Calculated properties

With DD-RSH-CAM, we obtain for gallium incorporated on the germanium sublattice in argutite (GeO2) a nearest-neighbour distance d_NN of Ga (neighbour: O), charge +1 of 1.82 Å, a displacement of Ga from the lattice site in charge state +1 of 0.31 Å, a nearest-neighbour distance d_NN of Ga (neighbour: O), charge 0 of 1.87 Å, a displacement of Ga from the lattice site in charge state 0 of 0.12 Å, a nearest-neighbour distance d_NN of Ga (neighbour: O), charge -1 of 1.94 Å and a displacement of Ga from the lattice site in charge state -1 of 0.00 Å. With detailed balance with unit sticking on optB88-vdW//rev-vdW-DF2, we obtain for CH3CHCH2 on Al/Co-terminated CoAl(110) (remark: the same calculation in rev-vdW-DF2 missed its lab check on binding energies) a common logarithm of the desorption rate coefficient k_des in s⁻¹ at 200 °C of 4.8, a common logarithm of the desorption rate coefficient k_des in s⁻¹ at 300 °C of 7.0 and a common logarithm of the desorption rate coefficient k_des in s⁻¹ at 400 °C of 8.6. Calculations on lutetium-doped wurtzite AlN (16.7% of cation sites) ((0001) film, -3% epitaxial strain, one Al40Lu8N48 SQS supercell, single-domain state) with DFT (LDA) (remark: the same calculation in r2SCAN+rVV10 missed its lab check) yield a substrate-clamped piezoelectric constant d33,f in the out-of-plane direction of 3.45 pm/V. With r2SCAN+rVV10, we obtain for the reaction Hf(NMe2)4 → HfC8H24N4(H)* (in which the surface's O-H bond parts, with what it took from the surface in brackets; Hf(NMe2)4 = tetrakis(dimethylamido)hafnium) at a full inhibitor layer of 3-hexyne (bound by hexyne + H* → C6H11*; 2.5 per nm²), less one molecule per cell, on amorphous HfO2 with 6.7 OH per nm² (1.19 nm² cell) (remark: not checked against measurements; one patch of a glass that a learned potential made) a reaction energy before product desorption, relative to the separated reactants of -1.70 eV. With LAK with a full core hole on r2SCAN geometries, we obtain for an O atom (neighbours In at 2.08 Å (which has 5 O), In at 2.14 Å (5 O), In at 2.23 Å (5 O), In at 2.26 Å (6 O)) in amorphous form of In2O3 (melt-quench model no. 3, without defects, 1 eV smearing, energy calibration from the experimental ZnO peak position) (remark: not checked against measurements; a learned potential made the glass) an absolute height of the 1st of 3 peaks in the oxygen K-edge absorption spectrum of 1.05 Mb, a peak absorption cross section at the oxygen K edge (2nd peak out of 3) of 0.76 Mb and an absolute height of the 3rd of 3 oxygen K-edge absorption peaks of 0.34 Mb. With DFT (r2SCAN), we obtain for an O atom (bonded to 1 In, 1 Ga and 1 Zn; 3.90 Å from the defect) at interstitial H (charge +1; as a hydroxyl; nearest metals In at 2.8 Å, Zn at 2.9 Å, In at 3.0 Å, Zn at 3.0 Å and In at 3.1 Å) in underdense amorphous InGaZnO4 of density 5.24 g/cm³ (remark: such values missed their lab check; a learned potential made the glass; includes a lasting rearrangement of the glass) a nuclear quadrupole coupling constant C_Q of ¹⁷O of 5.94 MHz and an EFG asymmetry parameter η of 0.26. Calculations on a Zn atom (neighbours O at 1.94, 2.00, 2.04 and 2.44 Å; nearest metal Ga at 2.65 Å; 2.19 Å from the defect) at an O vacancy (charge +1; the missing O was bonded to 1 Ga and 2 Zn; nearest metals Ga at 1.5 Å, Zn at 2.1 Å, Zn at 2.2 Å, Ga at 2.9 Å and Ga at 3.2 Å) in a-GaZnO (Ga:Zn = 1:1) with LAK on r2SCAN geometries (remark: not checked against measurements; a learned potential made the glass; the isotropic part lacks core polarization; this form is never the stable one in HSE06) yield an A_iso(⁶⁷Zn) of 220 MHz, a ⁶⁷Zn hyperfine tensor eigenvalue closest to zero of 209 MHz, a ⁶⁷Zn hyperfine principal value (intermediate in magnitude) of 213 MHz and a largest-magnitude principal value of the ⁶⁷Zn hyperfine tensor of 237 MHz. Calculations on the WSi2–C–WSi2 sandwich with C11b-structure (110) leads and 7.1 interlayer atoms per nm² (bottom-up layer sequence, 0° between close-packed rows) with r2SCAN + Landauer transport (remark: this method missed its lab check on sharp joins of pure metals; an idealized interface; sensitive to the cell, as the crystal has few channels; a lower structure may exist) yield a resistance–area product (RA) of 6.69 fΩ m², an average electron reflection coefficient of 46.8 % and a Landauer conductance per unit area of 0.06999 ×10¹⁵ S/m². With B2GP-PLYP-D3(BJ)//ωB97X-D3(BJ), we obtain for the gas-phase ion-pair formation e⁻ + InEt2(hmds) → InEt(hmds)⁺ + C2H5⁻ + e⁻ (hmds: bis(trimethylsilyl)amido) (remark: not checked against measurements) a reaction threshold energy from thermochemistry at 0 K of 8.34 eV. With ωB97M-V//ωB97X-D3(BJ), we obtain for the gas-phase dissociative electron attachment e⁻ + SiH(NMe2) → SiH + NMe2⁻ (remark: not checked against measurements) a reaction threshold energy from thermochemistry at 0 K of 3.63 eV. With r2SCAN-D4//ωB97X-D3(BJ), we obtain for the ionizing electron–SiH(SH) collision in the gas phase that yields the SiH cation, a neutral SH fragment and 2 free electrons (remark: not checked against measurements) a reaction threshold energy from thermochemistry at 0 K of 12.01 eV. Calculations on a single Ti adatom at an A step (with a square microfacet) of Ru(0001) with r2SCAN+rVV10 (remark: the slab's magnetism may be an artefact) yield an adsorption energy difference between the foot of the step and the terrace (step minus terrace, negative if the step is favored) of -1.003 eV. Calculations on H interstitial (H_i) near the interface, nitrided SiO2 on 4H-SiC polar faces (1.5 Å into the amorphous SiO2 from interface 1, the Si face, (0001), of 4H-SiC against nitrided SiO2, bonded to 1 C at charge +2, bonded to 1 C at charge -1) with HISS (remark: one site in one model; includes a wider rearrangement of the stack; not converged with the cell's size; the same calculation in HSE06 missed its lab check) yield a defect effective U parameter centered on charge state +1 of 1.90 eV and a defect effective U parameter centered on charge state 0 of 1.42 eV. Calculations on an In atom (bonded to 5 O; 3.90 Å from the defect) at an O vacancy (charge +2; the missing O was bonded to 3 In; nearest metals In at 2.2 Å, In at 2.3 Å, In at 2.3 Å, In at 3.6 Å and In at 3.6 Å) in amorphous In-Ga oxide (In:Ga = 3:1) with DFT (r2SCAN) (remark: not checked against measurements; a learned potential made the glass; without the cell's charged background, about 0.2 eV higher per unit of positive charge; with the core hole its sign may differ) yield an initial-state ΔBE(In 1s) vs. the In mean in the defect-free film of 0.11 eV and an initial-state indium 1s core-electron binding energy minus that of the same atom without the defect of 0.08 eV. Calculations on the gas-phase reaction ZrCl3(NEt2) → ZrCl2(NEt2) + Cl with ωB97M(2)//PBE0-D3(BJ) (remark: not checked against measurements) yield a BDE_298 of 488.8 kJ mol⁻¹. Calculations on Hf0.5Zr0.5O2 in the monoclinic P21/c phase with cation-site fractions of 6.25% Y and 6.25% Sc and a compensating O-site vacancy fraction of 3.12% (zero pressure, one Hf14Zr14Y2Sc2O62 SQS) with r2SCAN+rVV10 yield an effective coordination number of scandium of 6.0, a mean bond length around Sc of 2.133 Å, an effective coordination number of oxygen of 3.4 and a mean bond length around O of 2.133 Å. Calculations on an O atom (bonded to 1 In, 1 Ga and 1 Zn at 1.83 to 2.07 Å) in non-crystalline In–Ga–Zn oxide with [In]:[Ga]:[Zn] = 1:2:1 (pristine structure from quench run 1) with LAK on r2SCAN geometries (remark: such values missed their lab check; a learned potential made the glass) yield a nuclear quadrupole coupling constant C_Q of ¹⁷O of 4.09 MHz. Calculations on the sublimation Rh2(C5HF6N2)4(MeCN)2(s) → Rh2(C5HF6N2)4(MeCN)2(g) (C5HF6N2 has SMILES FC(F)(F)c1cc(C(F)(F)F)[n-]n1) (molecular crystal in the P-1 structure, primitive cell of 1 formula unit) with r2SCAN+rVV10//rev-vdW-DF2 (remark: the same calculation in rev-vdW-DF2 missed its lab check on differences between like compounds) yield a static sublimation energy without vibrational contributions of 195.8 kJ mol⁻¹ and a heat of sublimation at 298 K (approximated as static energy − 2RT) of 190.9 kJ mol⁻¹. With LAK, we obtain for interstitial H in a stack of amorphous SiO2 between Mo(110) electrodes with 1.8 more O per nm² (7.1 Å from the electrode's outer plane at interface 1, in the amorphous SiO2, 8.9×10¹³ per cm²) (remark: one site in one model; includes a wider rearrangement of the stack; only one void was searched; not checked against measurements) a defect formation energy at the electrode Fermi level, referenced to H2 molecules of 0.82 eV. Calculations on the reaction O-[C3H9Si]* + Ru(EtCp)2 → O-Ru(EtCp)* + [C3H9Si]EtCp (Ru(EtCp)2 = bis(ethylcyclopentadienyl)ruthenium) at a full inhibitor layer of (dimethylamino)trimethylsilane (bound by SiMe3(NMe2) + H* → SiC3H9* + C2H7N; 3.9 per nm²), less one molecule per cell, on amorphous Ta2O5 with 4.7×10¹⁴ OH/cm² (at a gas pressure of 10 Pa, in a 1.27 nm² simulation cell) with transition-state theory on HSE06-D3(BJ)//r2SCAN+rVV10 (remark: not checked against measurements; a higher saddle may lie on the way; crowded by its periodic images; from a constrained structure, not a true saddle; one patch of a glass that a learned potential made; the slab has a lower form; with estimated vibrations) yield a log10 of the net rate per site in s⁻¹ at 150 °C, for this reaction in the absence of competing ones of -32.9, a log10 of the net rate per site in s⁻¹ at 250 °C, for this reaction in the absence of competing ones of -26.4 and a log10 of the net rate per site in s⁻¹ at 350 °C, for this reaction in the absence of competing ones of -22.4. With HSE06-D3//r2SCAN+rVV10, we obtain for HCl/a-Al2O3 with 7.2 surface OH groups per nm² (molecular adsorption, coverage 0.90 nm⁻²) (remark: not checked against measurements; one small patch, and a learned potential made the glass; the surface is metastable, as it has a lower form; at best metastable, as a reacted form is lower in r2SCAN+rVV10) an adsorption energy E_ads (negative = exothermic) of -0.53 eV. With collision-limit rate theory on r2SCAN-D4//ωB97X-D3(BJ), we obtain for the vapor-phase conversion of Hf(CH3O)4 and BH3 into HfH(CH3O)3 and BH2OCH3 by exchange of ligands (remark: not checked against measurements; no saddle was found, and the real rate may be far lower; the pair may be trapped as a complex) a log10 of an upper limit on the rate constant (cm³ molecule⁻¹ s⁻¹) at 100 °C in the high-pressure limit of -9.4, a log10 of an upper limit on the rate constant (cm³ molecule⁻¹ s⁻¹) at 200 °C in the high-pressure limit of -9.3, a log10 of an upper limit on the rate constant (cm³ molecule⁻¹ s⁻¹) at 300 °C in the high-pressure limit of -9.2 and a log10 of an upper limit on the rate constant (cm³ molecule⁻¹ s⁻¹) at 400 °C in the high-pressure limit of -9.1. With optB88-vdW//rev-vdW-DF2, we obtain for an adlayer of Cp on Si-terminated TiSi(210) (axes b < c < a) (simulation cell of 1.95 nm² in the surface plane) (remark: not checked against measurements; the surface itself rearranges) an integral formation energy per adsorbate at 3.1 nm⁻², CH4(g)/H2(g) references of 4.81 eV, an integral formation energy per adsorbate at 3.6 nm⁻², CH4(g)/H2(g) references of 4.94 eV and an integral formation energy per adsorbate at 4.1 nm⁻², CH4(g)/H2(g) references of 5.08 eV. Calculations on the reaction MoH(C5H5)2* + H2 → MoH2(C5H5)2* + H* (with that H on an atom that held the fragment) on amorphous SiO2 with 4.1 OH per nm², carrying the product of O-H* + MoCp2H2 → O-MoH(C5H5)2* + H2 (lateral cell area: 1.45 nm²) with ωB97M-V//r2SCAN+rVV10 (remark: not checked against measurements; an approximate top, which may be no true saddle; one patch of a glass that a learned potential made; the precursor's own reaction is doubtful; the slab has a lower form) yield a barrier height measured from the adsorbed state of 1.26 eV and an E_TS − E(separated reactants) of 1.12 eV. Calculations on an extra In atom in ordinary-density amorphous SiO2 built by bond switching (electron chemical potential at midgap) with DFT (r2SCAN) (remark: not checked against measurements; the glass is a bond-switching model) yield a lowest-energy charge state of 1 e. Calculations on gaseous Ru(chd)⁻ (doublet, anion of: (1,3-cyclohexadiene)ruthenium) with ωB97X-D3(BJ) yield a distance between the central Ru atom and a coordinating C atom of 2.060 Å. With transition-state theory with Eckart tunneling on r2SCAN-D4//ωB97X-D3(BJ), we obtain for the homogeneous gas-phase silylation step Si(CH3)4 + Si2H6 → CH3Si(CH3)2SiH3 + SiH3CH3 (remark: not checked against measurements) a log10 of the high-pressure-limit rate constant (cm³ molecule⁻¹ s⁻¹) at 100 °C of -62.5, a log10 of the high-pressure-limit rate constant (cm³ molecule⁻¹ s⁻¹) at 200 °C of -52.4, a log10 of the high-pressure-limit rate constant (cm³ molecule⁻¹ s⁻¹) at 300 °C of -45.7 and a log10 of the high-pressure-limit rate constant (cm³ molecule⁻¹ s⁻¹) at 400 °C of -41.1. Calculations on the etch step (*Si)SiF3 + HF(g) + HF(g) → *SiH + HF(g) + SiF4(g) (HF breaking the last Si-Si back bond, with a second HF as the proton's relay; once the site has reacted with 2 HF) on H-terminated Si(110) (one H per surface Si atom) (periodic slab with a lateral area of 1.25 nm²) with rev-vdW-DF2//r2SCAN+rVV10 (remark: not checked against measurements) yield a total binding energy of the two coadsorbed reactants relative to the free molecules and surface (negative if bound) of -0.59 eV. With scalar-relativistic Hartree-Fock, we obtain for the isolated neutral Mg–P diatomic system (lowest-energy state found, classical scattering from the repulsive branch, as a function of c.m. collision energy) (remark: not checked against measurements) a momentum transfer cross-section σ_mt at a collision energy of 100 eV of 2.65 Å², a momentum transfer cross-section σ_mt at a collision energy of 300 eV of 1.41 Å², a momentum transfer cross-section σ_mt at a collision energy of 1000 eV of 0.640 Å² and a momentum transfer cross-section σ_mt at a collision energy of 3000 eV of 0.251 Å². With PBEsol + Landauer transport, we obtain for the θ-CuAl2 grain boundary (asymmetric, 82°, planes (-5 5 -6)/(2 1 -1)) (remark: the same calculation in r2SCAN missed its lab check on pure metals' clean boundaries) a resistance–area product (RA) of 0.606 fΩ m², an electron reflection coefficient R (mean), (-5 5 -6) side incidence of 38.9 %, an electron reflection coefficient R (mean), (2 1 -1) side incidence of 36.7 % and a Landauer conductance per unit area of 0.6238 ×10¹⁵ S/m². With HSE06 on r2SCAN geometries, we obtain for an O atom (bonded to 2 Ga and 2 Zn; to 2 Ga and 1 Zn without the defect; 2.56 Å from the defect) at an O vacancy (charge +2; the missing O was bonded to 2 Ga and 1 Zn; nearest metals Ga at 1.8 Å, Zn at 2.0 Å, Ga at 2.7 Å, Zn at 3.0 Å and Zn at 3.5 Å) in non-crystalline In–Ga–Zn oxide with [In]:[Ga]:[Zn] = 1:3:6 (remark: such values missed their lab check; a learned potential made the glass; includes a lasting rearrangement of the glass) a nuclear quadrupole coupling constant C_Q of ¹⁷O of -3.28 MHz. Calculations on gaseous W(tBu)F5 (name: (tert-butyl)pentafluorotungsten) with ωB97X-D3(BJ) yield a distance between the central W atom and a coordinating C atom of 2.151 Å, a smallest tungsten–fluorine internuclear separation (central atom to ligand) of 1.855 Å, a largest W–F separation between centre and ligand of 1.861 Å, a narrowest C–W–F angle of 80 °, a largest C–W–F bond angle of 148 ° and a minimum F-W-F angle of 80 °.